[PET-OMAD-S (machine-learned potential)] high tridymite (O2Si), uniaxial strain ∥ [11-20]: +2.4%, transverse dimensions constant: E(ε) − E(0) = 6.658 meV atom⁻¹, uniaxial normal stress (compression negative) = 5.143 GPa
[PET-OMAD-S+D3(BJ) (machine-learned potential)] Mo2SSe3 in P3m1, +2.4% uniaxial strain along [0001]: E(ε) − E(0) = 2.579 meV atom⁻¹, uniaxial normal stress (compression negative) = 1.767 GPa
[LDA] BGaS2 in P-6m2, biaxially strained by -2.4% in the (0001) plane: E(ε) − E(0) = 15.57 meV atom⁻¹, average in-plane stress (tensile positive) = -6.206 GPa
[PET-OMat-S (machine-learned potential)] Cu3NbTi in I4mm, applied [110]–[001] shear of +2.25%: E(ε) − E(0) = 1.660 meV atom⁻¹, shear stress σs = 1.666 GPa
[PET-OMat-S (machine-learned potential)] CoNiRuSi6 in P3m1, applied [1-100]–[11-20] shear of +3.6%: E(ε) − E(0) = 2.106 meV atom⁻¹, shear stress σs = 1.378 GPa
[PBE] Ge2SiSn in Cm, uniaxial strain ∥ [100]: +3%, transverse dimensions constant: E(ε) − E(0) = 8.198 meV atom⁻¹, uniaxial normal stress (compression negative) = 3.340 GPa
[PBEsol] TaN in P-62m, +1% biaxial strain in the (0001) plane: E(ε) − E(0) = 4.740 meV atom⁻¹, average in-plane stress (tensile positive) = 6.822 GPa
[LDA] antiperovskite AlNTi3, uniaxial strain ∥ [110]: +3% (remark: doubtful): E(ε) − E(0) = 4.139 meV atom⁻¹
[PBEsol] zinc-blende AlAs in F-43m, biaxially strained by -1.5% in the (110) plane: E(ε) − E(0) = 4.885 meV atom⁻¹, average in-plane stress (tensile positive) = -2.251 GPa
[r2SCAN] GeO4Si in Cmmm, biaxially strained by +3% in the (001) plane: E(ε) − E(0) = 20.35 meV atom⁻¹, average in-plane stress (tensile positive) = 11.69 GPa
[GFN1-xTB (tight binding)] InGa2ScN4 in P-42m, +2% uniaxial strain along [100], other dimensions held: E(ε) − E(0) = 1.970 meV atom⁻¹, uniaxial normal stress (compression negative) = 2.622 GPa
[SevenNet-l3i5 (machine-learned potential)] hexagonal K3Sb, biaxially strained by +2% in the (0001) plane: E(ε) − E(0) = 3.488 meV atom⁻¹, average in-plane stress (tensile positive) = 0.619 GPa
[PET-OMat-S+D3(BJ) (machine-learned potential)] Hf3S5Te, 2D slab, in-plane εxx = εyy = +1.5%: E(ε) − E(0) = 4.616 meV atom⁻¹, average in-plane stress (tensile positive) = 1.254 N/m
[revPBE] tetragonal HfO2, biaxially strained by -3.6% in the (100) plane: E(ε) − E(0) = 27.77 meV atom⁻¹, average in-plane stress (tensile positive) = -11.38 GPa
[SevenNet-0 (machine-learned potential)] Sr2RuNbO6 in P4/mmm, -0.8% biaxial strain in the (110) plane: E(ε) − E(0) = 1.336 meV atom⁻¹, average in-plane stress (tensile positive) = -2.034 GPa
[PET-OMat-S (machine-learned potential)] GeNiPtSi in Pm, biaxially strained by +1% in the (010) plane: E(ε) − E(0) = 1.322 meV atom⁻¹, average in-plane stress (tensile positive) = 1.451 GPa